Computed values

HSE06 + SOC run on Sr₃B₂N₄ (space group Pm3̄m), mobile electrons finished: (PF/τ)_max (300 K) = 2.6 ×10¹⁰ W/(m K² s), (PF/τ)_max (600 K) = 7.0 ×10¹⁰ W/(m K² s), (PF/τ)_max (900 K) = 13 ×10¹⁰ W/(m K² s)
HSE06 + SOC run on Al₂AsP (space group P4̄m2), positive charge carriers (holes) finished: largest ratio of power factor to scattering time at 300 K with a thermopower of at least 100 μV/K in magnitude = 13 ×10¹⁰ W/(m K² s)
HSE06 + SOC run on lanthanum copper oxyselenide (LaCuOSe) (space group P4/nmm), positive charge carriers (holes) finished: (PF/τ)_max (300 K) = 6.4 ×10¹⁰ W/(m K² s), (PF/τ)_max (600 K) = 19 ×10¹⁰ W/(m K² s), (PF/τ)_max (900 K) = 32 ×10¹⁰ W/(m K² s)
HSE06 + SOC run on TiFeCoGa (space group F4̄3m), mobile electrons finished: (PF/τ)_max (300 K) = 37 ×10¹⁰ W/(m K² s), (PF/τ)_max (600 K) = 79 ×10¹⁰ W/(m K² s), (PF/τ)_max (900 K) = 100 ×10¹⁰ W/(m K² s)
r²SCAN + SOC run on PZO (PbZrO₃) (space group Pnma), mobile electrons finished: largest ratio of power factor to scattering time at 300 K with a thermopower of at least 100 μV/K in magnitude = 2.9 ×10¹⁰ W/(m K² s), largest ratio of power factor to scattering time at 600 K with a thermopower of at least 100 μV/K in magnitude = 19 ×10¹⁰ W/(m K² s)
r²SCAN + SOC run on B4 zinc(II) oxide, positive charge carriers (holes) (remark: The undoped crystal's own electrons and holes change the coefficient by 10 μV/K or more up to 10¹⁸ per cm³ at 900 K, and the second set's often at heavier doping and lower temperature too. Those values hang on the gap, and on giving electrons and holes the same relaxation time. r2SCAN usually makes a gap too narrow. HSE06 gives these bands a gap of 2.52 eV) finished: (PF/τ)_max (300 K) = 13 ×10¹⁰ W/(m K² s), (PF/τ)_max (600 K) = 37 ×10¹⁰ W/(m K² s), (PF/τ)_max (900 K) = 60 ×10¹⁰ W/(m K² s)
r²SCAN + SOC run on Sr₃W₂O₉ (space group C2/c), mobile electrons finished: (PF/τ)_max (300 K) = 4.2 ×10¹⁰ W/(m K² s), (PF/τ)_max (600 K) = 13 ×10¹⁰ W/(m K² s), (PF/τ)_max (900 K) = 22 ×10¹⁰ W/(m K² s)
HSE06 + SOC run on rhombohedral cesium lead trifluoride, positive charge carriers (holes) finished: (PF/τ)_max (300 K) = 3.2 ×10¹⁰ W/(m K² s), (PF/τ)_max (600 K) = 8.9 ×10¹⁰ W/(m K² s), (PF/τ)_max (900 K) = 19 ×10¹⁰ W/(m K² s)
HSE06 + SOC run on skutterudite rhodium triantimonide, positive charge carriers (holes) finished: (PF/τ)_max (300 K) = 0.63 ×10¹⁰ W/(m K² s), (PF/τ)_max (600 K) = 2.4 ×10¹⁰ W/(m K² s), (PF/τ)_max (900 K) = 5.4 ×10¹⁰ W/(m K² s)
HSE06 + SOC run on SrGaAlS₄ (space group P4/nbm), mobile electrons finished: largest ratio of power factor to scattering time at 600 K with a thermopower of at least 100 μV/K in magnitude = 8.0 ×10¹⁰ W/(m K² s), largest ratio of power factor to scattering time at 900 K with a thermopower of at least 100 μV/K in magnitude = 19 ×10¹⁰ W/(m K² s)
r²SCAN + SOC run on rhombohedral perovskite BiAlO₃, positive charge carriers (holes) finished: (PF/τ)_max (300 K) = 30 ×10¹⁰ W/(m K² s), (PF/τ)_max (600 K) = 46 ×10¹⁰ W/(m K² s), (PF/τ)_max (900 K) = 51 ×10¹⁰ W/(m K² s)
HSE06 + SOC run on Au₃SnP₇ (space group P2₁/m), mobile electrons finished: (PF/τ)_max (300 K) = 5.6 ×10¹⁰ W/(m K² s), (PF/τ)_max (600 K) = 16 ×10¹⁰ W/(m K² s), (PF/τ)_max (900 K) = 29 ×10¹⁰ W/(m K² s)